DFT results

| crystal | space group | case | functional | remark | result |
|---|---|---|---|---|---|
| tetragonal Hf2 Pd9 Zr1 | #123 | neutral Pd-site vacancy (site 4 of 4), 24-atom supercell, referenced to the pure elements | hybrid DFT (HSE06) | doubtful: it includes the strain energy of another functional's geometry | ΔE_f 2.63 eV |
| monoclinic Ba2 Ca1 Sn1 Te4 | #10 | neutral Te-site vacancy (next to 3 Ba, 2 Ca and 1 Sn), 32-atom host supercell | DFT (r2SCAN) | - | mean radial shift ⟨Δr⟩ of the defect's first neighbours (negative if inward) -0.063 Å; greatest distance moved by any host atom 0.624 Å |
| (100) tetragonal F4 Tl2 Zn1 surface | #139 | t_film = 10.3 Å | HISS | doubtful: it includes the strain energy of another functional's geometry | γ_surf 0.29 J/m² |
| hexagonal S1 Sc2 | #194 | - | DFT (r2SCAN) | - | ΔE_f -1.34 eV atom⁻¹ |
| monoclinic Co1 In2 Y2 | #12 | - | PET-OMat-S (machine-learned potential) | - | bulk modulus K 59 GPa |
| hcp nickel | - | Al on a lattice site, 1-in-36 replacement | DFT (r2SCAN) | doubtful | net magnetic moment of the simulation cell (spin only) 22.23 μB |
| monoclinic Ag2 F5 Mn1 | #15 | Mg atom occupying an Ag lattice site, 1-in-8 replacement | DFT (r2SCAN) | doubtful: two programs disagree under PBEsol | substitution energy E_sub -5.27 eV |
| (101) tetragonal La4 Sn3 Y1 surface | #140 | t_film = 5.6 Å | DFT (r2SCAN) | - | γ_surf 0.87 J/m² |